First-principles data

At the transition-state theory on RPBE//r²SCAN+rVV10 level, the etch step (*Si)2SiF2 + HCl(g) → (*Si)SiClF2 + *SiH (HCl breaking the Si-Si back bond; once the site has reacted with 1 F2) on F-Si(100) surface (2×1, 1 F on each dimer atom) (1.18 nm² supercell) (remark: r2SCAN+rVV10 missed its lab check on barriers) shows a log10 reaction rate (s⁻¹ per free site, from gas, 1 Torr, 25 °C) of -28.8, a log10 reaction rate (s⁻¹ per free site, from gas, 1 Torr, 250 °C) of -15.2 and a log10 reaction rate (s⁻¹ per free site, from gas, 1 Torr, 600 °C) of -7.8.